Calculated properties

Within BEEF-vdW, Co₃CeB₂ [P6/mmm] is found to have a total magnetic moment per atom of 0.0 μB per atom.
Within DFT (LDA), Fe2GeO4 [Fd-3m] (remark: in its own antiferromagnetic order) is found to have a total magnetic moment per atom of 0.0 μB per atom.